Simulation summary

Q: What does MACE-MPA-0 (machine-learned potential) give for orthorhombic TaWMo$_{4}$CuIr (Pmm2) (+3% (010) biaxial strain)?
A: The volume is 16.1 Å³/atom.

Task: estimate the DFT (PBEsol) result for cubic RhPdIn$_{2}$ (Fm$\bar{3}$m).
Answer: volume 16.7 Å³/atom